Simulation summary

| formula | space group | case | theory | remark | result | expt. |
|---|---|---|---|---|---|---|
| SiGe | C2/m | -1.5% biaxial strain in the (100) plane | Tersoff (force field) | - | E$_{strain}$ 5.861 meV atom⁻¹; mean in-plane normal stress in the tension-positive convention -3.006 GPa | - |
| L12 Au3Ni | Pm-3m | at 2 GPa | PBEsol | - | average Fermi velocity 4.828 10⁵ m/s | - |
| B2 AlRu | - | - | CHGNet 0.3.0 (machine-learned potential) | - | longitudinal acoustic velocity (polycrystalline average) 5.768 km/s; aggregate shear-wave velocity V$_{S}$ 2.404 km/s; Debye temperature (elastic) 340.2 K | - |
| HGaO2 | P213 | - | r2SCAN | - | theoretical density 5.680 g/cm3; average nearest-neighbour interatomic distance 1.368 Å; lattice parameter a 4.934 Å; minimum nearest-neighbour distance for Ga 1.986 Å | HGaO2 (phase not stated): density = 5.23 g/cm³ (orthorhombic) |
| In2AlN2Sb | P3m1 | - | revPBE+D3(BJ) | - | atomic volume 18 Å3/atom | - |
| tetragonal ordered FeSe$_{0.25}$Te$_{0.75}$ | P4mm, #99 | ε_[100] = -1.5%, uniaxial | PBE+D3(BJ) | - | calculated energy gap 0.0 eV | - |
| rhombohedral ordered CdS$_{0.5}$Se$_{0.5}$ | R-3m, #166 | - | PBE | - | theoretical density 6.275 g/cm3; average nearest-neighbour interatomic distance 2.794 Å; lattice parameter a 3.973 Å; unit-cell parameter c 19.51 Å; average distance from the Cd site to its 6 nearest neighbors 2.812 Å | - |
| hexagonal ordered InTe$_{0.5}$Se$_{0.5}$ | P6$_{3}$mc, #186 | - | r2SCAN+D3(BJ) | - | formation energy per atom -0.5 eV per atom | - |
| SbCl$_{3}$ | - | two-dimensional crystal | PBEsol | without LO-TO splitting | highest Γ-point phonon frequency 279 cm^-1 | - |
| tetragonal In$_{2}$Te$_{5}$ (indium telluride) | I4/m, #87 | ε_[001] = +0.75%, uniaxial | PBEsol | doubtful: the k-points may have missed a band edge, or a crossing of bands | calculated energy gap 0.8 eV | - |
| LaCuGa2 | Cmmm | at 9 GPa | r2SCAN | - | atomic volume 19 Å3/atom | - |
| rhombohedral Ni$_{6}$HgSn intermetallic | R-3m, #166 | - | PBEsol | - | formation energy per atom 0.0 eV per atom | - |
| hexagonal Cr$_{4}$GaAlC$_{2}$ (chromium gallium aluminum carbide) | P-6m2, #187 | under biaxial strain of +1% in the (0001) plane | PBE | - | D(E) averaged from about 0.2 eV below to about 0.2 eV above E$_{F}$ 0.876 states/eV per atom; E$_{strain}$ 2.419 meV atom⁻¹; mean in-plane normal stress in the tension-positive convention 3.366 GPa | - |
| LuSBr | - | sheet | LDA | - | calculated lowest direct band-gap energy E$_{dir}$ 2.702 eV | - |
| BaCaF4 | R-3m | +0.75% biaxial strain in the (11-20) plane | MACE-MPA-0 (machine-learned potential) | - | E$_{strain}$ 0.499 meV atom⁻¹; mean in-plane normal stress in the tension-positive convention 0.609 GPa | - |
| Sr4RhSbO8 | C2/m | +0.75% uniaxial strain along [010] | PET-MAD-S 1.6 (machine-learned potential) | - | atomic volume 14 Å3/atom | - |